Computed values

Sr₃Ta₂O₈ (C2/c, #15)
functional: DFT-r2SCAN
atomic volume: 15.3 Å³/atom

Sr3AlSb3 (Cmce)
functional: DFT-HSE06
calculated Eg: 1.03 eV
experimental value: band gap 0.7 eV

Rb₂PbO₃ (Cmc2₁, #36)
functional: r2SCANh
magnetic moment per atom: 0.00 μB per atom

Ba2SrTi3O9 (Cmm2)
functional: DFT-r2SCAN
electronic part of the relative permittivity at the r²SCAN level: 5.50